Computed values

compound  space group  case  experimental value  theory  remark  result
Cu1 I3  P-1  neutral O interstitial defect, 32-site supercell, μ_Cu at the Cu-rich limit  -  DFT-r2SCAN  -  formation energy 0.3 eV
Ag2 Cu2 O3  Fddd  P on the O site (next to 4 Cu), substitution level 1/12  -  DFT-PBEsol  -  density of states within about 0.4 eV of the Fermi level 0.323 states/eV per atom; net spin moment of the cell 0.000 μB; largest spin moment on one atom 0.000 μB
ordered Mg0.5Cd0.5Se (010)  Cm  film thickness 10.6 Å  -  DFT-HSE06  -  surface energy 0.4 J/m²
Au2 Ca1 In2  I4/mmm  -  -  PET-OMat-S (machine-learned potential)  -  elastic constant C11 50.15 GPa; elastic constant C12 68.77 GPa; elastic constant C13 54.28 GPa; elastic constant C33 88.83 GPa; elastic constant C44 11.41 GPa
Fe1 Ga1 Ge1  Fddd  Sn on the Ge site, with 6.25% tin  -  DFT-r2SCAN  -  lattice constant a 4.838 Å; lattice constant b 8.609 Å; lattice constant c 16.64 Å; mean distance from the doped site to its 15 nearest neighbours 2.963 Å; change in volume per atom 1.203 %
Cd2 Pb8 S5 Se1 Te4  Cm  -  -  SevenNet-0 (machine-learned potential)  -  formation energy -0.5 eV per atom
B3 Be3 F4 Li1 O9 Sr3  R3m  S on the F site (3-fold site), substitution level 1/8  -  DFT-r2SCAN  -  substitution energy 7.4 eV
Ca1 O8 Sr1 U2  P2/m  neutral O vacancy defect (site 3 of 4), 24-site supercell  -  DFT-PBEsol  -  largest shift of a host atom 2.478 Å
orthorhombic YFeO3 (001)  -  film thickness 10.3 Å  YFeO3 (Pnma): band gap 2.6 eV (n-type electrode)  DFT-r2SCAN  -  calculated band gap 0.6 eV
Fe5 O8 (100)  C2/m  film thickness 4.8 Å  -  LDA+U  -  density of states within about 0.2 eV of the Fermi level 0.372 states/eV per atom; spin polarisation near the Fermi level 100 %; largest spin moment on one atom 3.880 μB
O8 P2 Sn1 Sr1  P-3  neutral Cu interstitial defect, 36 atoms per supercell, pure elements as reference  -  N12  -  formation energy 3.0 eV
Pd4Zn2SnGe  P4/mmm  Ni substituting for Zn (8-fold site), 1 in 8  -  DFT-r2SCAN  -  lattice constant a 4.349 Å; lattice constant c 6.385 Å; mean distance from the doped site to its 8 nearest neighbours 2.650 Å; change in volume per atom -1.133 %
C3 Si4 Sn3  P1  neutral Si vacancy defect (site 3 of 4), 30-site supercell  -  HSE12s  doubtful: a label or description may not fit the structure that was computed  density of states within about 0.4 eV of the Fermi level 0.180 states/eV per atom
Cu1 Ni1 Sr1 Zn1  R3m  Pt on the Ni site, substitution level 1/8  -  HSE12s  -  density of states within about 0.4 eV of the Fermi level 0.366 states/eV per atom
Mn1 Sn2 Zr6  P-62m  -  -  PET-OMat-S (machine-learned potential)  -  elastic constant C44 64.63 GPa; Poisson's ratio (Hill average) 0.292; longitudinal speed of sound in a polycrystal 4.850 km/s; transverse speed of sound in a polycrystal 2.629 km/s; elastic Debye temperature 313.8 K
Mo4 W3  I4/mmm  -  -  DFT-HSE06  -  density of states within about 0.4 eV of the Fermi level 0.410 states/eV per atom
Ca5Ir3S9O3  P-62m  -  -  DFT-PBEsol  -  formation energy -1.2 eV per atom
MgZn5S2Se4  Cm  -  -  TASK  -  calculated band gap 3.2 eV
Pt1 Ru4 Sc5 (101)  P4/mmm  film thickness 12.5 Å  -  DFT-r2SCAN  -  density of states within about 0.2 eV of the Fermi level 0.683 states/eV per atom
Co1 Fe1 Ta4 (100)  I422  film thickness 9.0 Å  -  DFT-HSE06  -  work function 3.4 eV
Cl6 Cs2 Fe1 Li1 (110)  Fm-3m  film thickness 10.6 Å  -  DFT-PBEsol  not the ground state; doubtful: the gap is so narrow that the bands may be crossed or inverted  calculated band gap 0.0 eV
ordered Ba0.2Ca0.8Te (110)  C2/m  film thickness 8.6 Å  -  PBEsol+D3  -  calculated band gap 2.1 eV
durangite (NaAlAsO4F)  -  neutral F vacancy defect, 32-site supercell  -  DFT-HSE06  -  calculated widest gap near the Fermi level 3.524 eV; calculated gap between filled and empty levels 0.884 eV; net spin moment of the cell 1 μB; largest spin moment on one atom 0.065 μB
Hf2 Mo9 Ti1  Immm  -  -  DFT-HSE06  -  formation energy 0.0 eV per atom
ordered Ta0.5Nb0.5P  C2  -  -  DFT-PBEsol  -  shear modulus (Hill average) 121.4 GPa; Young's modulus (Hill average) 305.6 GPa; Poisson's ratio (Hill average) 0.259
Mn2B  Fddd  (010) surface, 7.1 Å film  -  r²SCAN+rVV10  doubtful: the cells may be in different spin or electronic states, so their differences needn't come from the stated change  work function 4.5 eV
MgCu2Se2  R-3m  (10-11) surface, 10.0 Å film  -  MVS  -  calculated band gap 1.3 eV
KNi2Sb2P2  Immm  (100) surface, 9.4 Å film  -  DFT-r2SCAN  -  mean distance to the nearest neighbour 2.444 Å; distance between the film's outermost nuclei 8.129 Å; shortest distance between two atoms 2.131 Å
K2 S1 Sb2 Se2 Te1  P1  -  -  DFT-r2SCAN  -  volume 34 Å³ per atom
Br2 Cl5 Cs8 Se1  P2/m  two solute atoms far from each other  -  DFT-PBEsol  -  net spin moment of the cell 2 μB; largest spin moment on one atom 0.843 μB; interaction energy of the pair (negative for attraction) 0.003 eV
In2 Se1  C2/m  Cd on the In site (next to 4 In and 2 Se), substitution level 1/16  -  DFT-PBEsol  -  lattice constant a 12.05 Å; lattice constant b 4.221 Å; lattice constant c 7.931 Å; mean distance from the doped site to its 6 nearest neighbours 2.976 Å; change in volume per atom -0.178 %
Al3 B2 Ru4  P4/mmm  neutral Al vacancy defect (next to 8 Ru), 36-site supercell  -  N12  -  density of states within about 0.4 eV of the Fermi level 0.441 states/eV per atom